{"formula": "methyl-modified amorphous SiO2 (SiOCH surrogate, 2.8 Si-CH3 and 1.4 OH groups/nm²) with O-H* converted to O-MoOF3* by MoOF4 through HF elimination", "case": "H2 adsorbed, 1.45 nm² surface unit cell", "xc": "r2SCAN+rVV10", "remark": "not checked against measurements; one patch of a glass that a learned potential made; the reference surface relaxed to a lower form; the slab may have a lower form", "energy change on adsorption of the intact molecule (negative if bound) [eV]": -0.11}